DFT-r2SCAN gives CaYMgAg (No. 99) an Y–Ag nearest-neighbor distance of 3.09 Å, a Ca–Ag nearest-neighbor distance of 3.26 Å and an Y–Mg nearest-neighbor distance of 3.31 Å.

DFT-r2SCAN gives K₂AgAsO₄ (No. 82) an average Bader charge of K of 0.86 e, an average Bader charge of Ag of 0.62 e, an average Bader charge of As of 2.75 e and an average Bader charge of O of -1.27 e.

DFT-r2SCAN predicts that Ti₄FeNi (No. 216) has a formation energy from the elements of -0.21 eV atom⁻¹.

DFT-r2SCAN gives Cs₂(PF₆)I (No. 166) an average Bader charge of Cs of 0.90 e, an average Bader charge of P of 4.00 e, an average Bader charge of I of -0.82 e and an average Bader charge of F of -0.83 e.